Simulation summary

When the type-B close-packed step edge with a triangular microfacet on the Ti-terminated (111) face of TiN (space group Fm-3m) (unreconstructed, one layer high, from the vicinal (221) surface with terraces 8.6 Å wide, lowest-energy edge termination in PBEsol at midway chemical potentials, whose least coordinated atom is Ti with 3 neighbours, with 0.67 more N atoms per period than the crystal and its terraces would have, for the N atom with 4 neighbours within 2.53 Å) is calculated with GGA-PBEsol, the z − z_bulk (z along the outward normal of the vicinal surface) is -0.07 Å and the mean bond-length relaxation (d − d_bulk)/d_bulk is -4.4 %.

We ran r²SCAN on a SiO₂(100) slab (space group P4₂/mnm) (tetragonal rutile structure, 16.7 Å slab cleaved where the atomic layers lie 0.47 Å apart, both surfaces ending in O, optimized (1×1) geometry, O site 1.65 Å inward from the outermost surface atom) and found that its outward displacement from the ideal bulk position is 0.06 Å, its magnitude of the lateral shift from the unrelaxed bulk position is 0.12 Å, its net Bader charge is -1.63 e and its d_min(O-Si) is 1.763 Å.

We ran r²SCAN on an AlFe(211) slab (space group Pm-3m) (relaxed 16.2 Å slab, p(1×1), Al and Fe terminations from a cut that shares one atomic plane between the sides, Fe-terminated surface, Fe atom 1.85 Å beneath the outermost atom) (remark: a lower, probably false magnetic state was set aside) and found that its outward displacement from the ideal bulk position is 0.01 Å, its magnitude of the lateral shift from the unrelaxed bulk position is 0.04 Å, its net Bader charge is -1.40 e and its closest Fe–Fe separation is 2.055 Å.

We ran r²SCAN on a TiSrO₃(111) slab (space group Pm-3m) (cubic perovskite structure, 15.8 Å slab, relaxed in the 1×1 cell, a cut that shares one atomic plane's atoms between the two sides, with O outermost on one side and Sr and O on the other, on the side cut with Sr and O outermost, for the outermost O atom) (remark: in r2SCAN the structure is unstable, or nearly so, even before it's strained; may depend on the slab's thickness) and found that its outward displacement from the ideal bulk position is 0.23 Å, its magnitude of the lateral shift from the unrelaxed bulk position is 0.85 Å, its net Bader charge is -1.25 e and its d_min(O-Ti) is 1.767 Å.

We ran r²SCAN on a Ti₂N(101) slab (space group P4₂/mnm) (anti-rutile-type structure, 15.5 Å slab, relaxed in the 1×1 cell, cut between atomic planes 1.05 Å apart, with Ti outermost on both sides, for the N atom 0.53 Å below the outermost atom) (remark: r2SCAN probably overstates the clean faces' magnetism) and found that its outward displacement from the ideal bulk position is 0.04 Å, its magnitude of the lateral shift from the unrelaxed bulk position is 0.08 Å, its net Bader charge is -1.87 e, its d_min(N-Ti) is 2.009 Å and its on-site magnetic moment m is 0.06 μB.

We ran r²SCAN on an Al₂Cu(001) slab (space group I4/mcm) (C16 structure, 16.8 Å slab, relaxed in the 1×1 cell, cut between atomic planes 1.20 Å apart, with Cu outermost on one side and Al on the other, on the side cut with Al outermost, for the Al atom 2.22 Å below the outermost atom) and found that its outward displacement from the ideal bulk position is -0.06 Å, its magnitude of the lateral shift from the unrelaxed bulk position is 0.01 Å, its net Bader charge is 1.03 e and its d_min(Al-Cu) is 2.538 Å.

We ran r²SCAN on a Re(11-20) slab (space group P6₃/mmc) (Re atom 1.15 Å beneath the top atom of a relaxed 1×1 slab, 16.5 Å thick, cleaved across a 1.38 Å interlayer gap) (remark: in r2SCAN the structure is unstable, or nearly so, even before it's strained) and found that its outward displacement from the ideal bulk position is 0.08 Å, its magnitude of the lateral shift from the unrelaxed bulk position is 0.03 Å, its net Bader charge is 0.00 e and its closest Re–Re separation is 2.523 Å.

When a HfS₂(0001) slab (space group P-3m1) (1T polytype, 17.6 Å slab relaxed in a 1×1 surface cell, cleaved between atomic planes 3.00 Å apart, S-terminated on both sides, Hf atom 1.44 Å below the topmost atom) is calculated with r²SCAN+rVV10, the outward displacement from the ideal bulk position is 0.00 Å, the magnitude of the lateral shift from the unrelaxed bulk position is 0.00 Å, the net Bader charge is 2.18 e and the d_min(Hf-S) is 2.54 Å.